formula  space group  case  method  remark  result
In3Ga2P2Sb3  C2  +1.6% biaxial strain in the (010) plane  DFT (r2SCAN)  -  strain energy Es 3.784 meV atom⁻¹; direction-averaged in-plane stress σip (positive for tension) 1.300 GPa
Y2Ni2Ga  Immm  +0.75% biaxial strain in the (001) plane  PET-OMat-S (machine-learned potential)  -  strain energy Es 0.806 meV atom⁻¹; direction-averaged in-plane stress σip (positive for tension) 0.904 GPa
BaAg2SiSe4  I-42m  +0.5% biaxial strain in the (001) plane  MS-B86bl  -  strain energy Es 0.266 meV atom⁻¹; direction-averaged in-plane stress σip (positive for tension) 0.328 GPa
Ba2HfS4  I4/mmm  -0.75% biaxial strain in the (001) plane  SevenNet-0+D3(BJ) (machine-learned potential)  -  strain energy Es 1.209 meV atom⁻¹; direction-averaged in-plane stress σip (positive for tension) -0.949 GPa
anti-rutile dititanium nitride  -  -3% biaxial strain in the (110) plane  GFN1-xTB (tight binding)  -  strain energy Es 13.61 meV atom⁻¹; direction-averaged in-plane stress σip (positive for tension) -5.787 GPa
hcp Ag  P63/mmc  +2% biaxial strain in the (11-20) plane, other dimensions held  PET-OMat-S (machine-learned potential)  -  strain energy Es 8.029 meV atom⁻¹; direction-averaged in-plane stress σip (positive for tension) 3.319 GPa
Ba3Ti2O7  Fmm2  -2.25% uniaxial strain along [010], other dimensions held  rigid-ion Morse (force field)  doubtful  strain energy Es 4.756 meV atom⁻¹; tension-positive uniaxial stress -4.948 GPa
MgBeCd4Se2Te4  C2  +2% uniaxial strain along [010], other dimensions held  BEEF-vdW  -  strain energy Es 1.614 meV atom⁻¹; tension-positive uniaxial stress 0.985 GPa
Li4OBr2  I4/mmm  +0.75% uniaxial strain along [110]  DFT (r2SCAN)  -  strain energy Es 0.173 meV atom⁻¹; tension-positive uniaxial stress 0.489 GPa
BeSe  P42/mnm  -1% uniaxial strain along [001]  DFT (r2SCAN)  -  strain energy Es 0.834 meV atom⁻¹; tension-positive uniaxial stress -1.442 GPa
sodium tin bromide  Cmc21  +0.5% biaxial strain in the (010) plane  r2SCAN+rVV10  -  strain energy Es 0.132 meV atom⁻¹; direction-averaged in-plane stress σip (positive for tension) 0.133 GPa
magnesium cyanamide  P63/mmc  -1.2% uniaxial strain along [1-100]  DFT-PBEsol  -  strain energy Es 0.709 meV atom⁻¹; tension-positive uniaxial stress -1.572 GPa
ordered Hf0.75Ti0.25O2  C2/m  -0.8% biaxial strain in the (001) plane  DFT (r2SCAN)  -  strain energy Es 1.555 meV atom⁻¹; direction-averaged in-plane stress σip (positive for tension) -2.592 GPa
MgCdZn2Se2S2  C2  -1.5% biaxial strain in the (001) plane  DFT-PBEsol  -  strain energy Es 2.645 meV atom⁻¹; direction-averaged in-plane stress σip (positive for tension) -1.239 GPa
Cd2Hg2SeS2Te  Pm  -2% uniaxial strain along [010]  Stillinger-Weber (force field)  -  strain energy Es 2.140 meV atom⁻¹; tension-positive uniaxial stress -1.260 GPa
Cu2ZnI4  I-42m  +2% uniaxial strain along [100], other dimensions held  DFT (r2SCAN)  -  strain energy Es 1.261 meV atom⁻¹; tension-positive uniaxial stress 0.630 GPa
KNa4CuO2Se  P4/mmm  +3% uniaxial strain along [001], other dimensions held  r2SCAN+rVV10  -  strain energy Es 5.065 meV atom⁻¹; tension-positive uniaxial stress 2.497 GPa
niobium arsenide  I41md  +2% biaxial strain in the (110) plane, other dimensions held  DFT-PBEsol  -  strain energy Es 17.11 meV atom⁻¹; direction-averaged in-plane stress σip (positive for tension) 7.759 GPa
YScIn2N4  R3m  -3% uniaxial strain along [0001]  PET-OMat-S (machine-learned potential)  -  strain energy Es 10.20 meV atom⁻¹; tension-positive uniaxial stress -8.162 GPa
monoclinic AgCNS  -  +4.5% shear strain between [010] and [100]  optB86b-vdW  doubtful: it relaxed to a cell whose proportions differ from the given one's by over 8%  strain energy Es 1.783 meV atom⁻¹; shearing stress 0.723 GPa
tantalum phosphide  I41md  -1.6% uniaxial strain along [110]  WC  -  strain energy Es 5.302 meV atom⁻¹; tension-positive uniaxial stress -6.843 GPa
Cu2Ga2STe3  C2  +2% biaxial strain in the (001) plane  N12  -  strain energy Es 5.187 meV atom⁻¹; direction-averaged in-plane stress σip (positive for tension) 1.799 GPa
Ba2V2Se2OF2  I4/mmm  -1.5% uniaxial strain along [100]  SevenNet-0 (machine-learned potential)  not the ground state  strain energy Es 0.974 meV atom⁻¹; tension-positive uniaxial stress -1.016 GPa
Fe3Ga  Immm  -1% uniaxial strain along [010]  PET-OMat-S (machine-learned potential)  doubtful: it relaxed to a cell whose proportions differ from the given one's by over 8%  strain energy Es 0.074 meV atom⁻¹; tension-positive uniaxial stress -0.157 GPa
Mg2Pb2SnS5  R3m  +2.4% uniaxial strain along [0001]  MACE-MPA-0 (machine-learned potential)  -  strain energy Es 3.043 meV atom⁻¹; tension-positive uniaxial stress 1.819 GPa
Rh3Zn2Sb  P-3m1  +2% uniaxial strain along [11-20]  PET-OMat-S (machine-learned potential)  -  strain energy Es 2.565 meV atom⁻¹; tension-positive uniaxial stress 2.869 GPa
rocksalt magnesium selenide  Fm-3m  +3.6% uniaxial strain along [001]  DFT (LDA)  -  strain energy Es 8.268 meV atom⁻¹; tension-positive uniaxial stress 3.552 GPa
SrCuTeF  P4/nmm  -1.2% uniaxial strain along [100]  CHGNet 0.3.0 (machine-learned potential)  -  strain energy Es 0.399 meV atom⁻¹; tension-positive uniaxial stress -0.502 GPa
ZrW2S5Se  Cm  +1.5% biaxial strain in the (001) plane  rev-vdW-DF2  -  strain energy Es 3.271 meV atom⁻¹; direction-averaged in-plane stress σip (positive for tension) 1.677 GPa
L12 TiCo3  -  -0.75% biaxial strain in the (001) plane  MEAM (force field)  -  strain energy Es 1.197 meV atom⁻¹; direction-averaged in-plane stress σip (positive for tension) -2.193 GPa
La3AuS6  P-1  -1.2% biaxial strain in the (001) plane  DFT (r2SCAN)  -  strain energy Es 2.401 meV atom⁻¹; direction-averaged in-plane stress σip (positive for tension) -1.242 GPa
Ga3AlP2Sb2  P3m1  -2% uniaxial strain along [11-20]  PET-OMat-S (machine-learned potential)  -  strain energy Es 2.744 meV atom⁻¹; tension-positive uniaxial stress -1.752 GPa